DFT results

BaSrSi4 (P2/m, monoclinic), As-for-Si substitution (AsSi) (site 1 of 2), 1-in-16 replacement by PBEsol => substitution energy -0.01 eV
Cd4SeTe3 (Pm, monoclinic), Ga-for-Cd substitution (GaCd) (site 2 of 4), 1-in-16 replacement by PBEsol+D3(BJ) (remark: doubtful: it includes the strain energy of another functional's geometry) => substitution energy 0.51 eV
lanthanum hexaboride (LaB6) (Pm-3m, cubic), Zr-for-La substitution (ZrLa), 1-in-4 replacement by r2SCAN => substitution energy 3.35 eV
copper(II) oxide (CuO) (P4_2/mmc, tetragonal), F-for-O substitution (FO), 1-in-16 replacement by r2SCAN => substitution energy -0.57 eV
AuCuSn2 (P-6m2, hexagonal), Bi-for-Sn substitution (BiSn) (next to 6 Au), 1-in-16 replacement by PBEsol (remark: doubtful) => substitution energy 0.54 eV
GeSi4 (R-3m, rhombohedral), B-for-Si substitution (BSi) (site 3 of 4), 1-in-32 replacement by PBEsol => substitution energy 0.85 eV
Sc2LaAlO6 (R3, rhombohedral), Cd-for-Al substitution (CdAl), 1-in-4 replacement by WC (remark: doubtful: it includes the strain energy of another functional's geometry) => substitution energy 5.74 eV
ZnO (F-43m), Y substituting for Zn, 1 in 16 by RPBE (remark: doubtful: it includes the strain energy of another functional's geometry) => substitution energy -3.70 eV
AuSn (Cmcm, orthorhombic), Al-for-Sn substitution (AlSn), doped at 1 in 16, biaxially strained by -1.5% in the (11-20) plane by optB88-vdW (remark: doubtful: it includes the strain energy of another functional's geometry) => substitution energy -0.47 eV
β-trisilicon tetranitride (P6_3/m, hexagonal), Ge-for-Si substitution (GeSi), 1-in-12 replacement by MACE-MPA-0 (machine-learned potential) => substitution energy 2.52 eV
In4AlP5 (Cm, monoclinic), Cd-for-In substitution (CdIn) (site 2 of 4), 1-in-12 replacement by PET-OMat-S (machine-learned potential) => substitution energy 0.79 eV
Mo3CrN4 (P-6m2, hexagonal), C-for-N substitution (CN) (next to 6 Mo), 1-in-16 replacement by PBE (remark: doubtful) => substitution energy 0.30 eV
LaYCu2Sb4 (P4mm, tetragonal), Zr-for-La substitution (ZrLa), 1-in-4 replacement by PET-MAD-S 1.6 (machine-learned potential) => substitution energy 1.84 eV
Heusler Co2MnGa (Fm-3m), Cd substituting for Ga, 1 in 8 by SevenNet-0 (machine-learned potential) => substitution energy 2.18 eV
LaYAl2O6 (R32, rhombohedral), Ti-for-Y substitution (TiY), 1-in-4 replacement by LDA (remark: doubtful: it includes the strain energy of another functional's geometry) => substitution energy 4.32 eV
TaWS3Te (P3m1), Sb substituting for Ta, 1 in 4 by r²SCAN+D3(BJ) => substitution energy 4.54 eV